First-principles data

Ga2In2S3Se (space group R3m), -1% equibiaxial strain in (0001) by HSE06+D3(BJ) => lowest zone-center optical phonon frequency (negative if imaginary) 23.93 cm^-1
Ti2Pt2SnSi (titanium platinum tin silicide) (space group P-4m2) by GGA-PBEsol => volume 18 Å^3/atom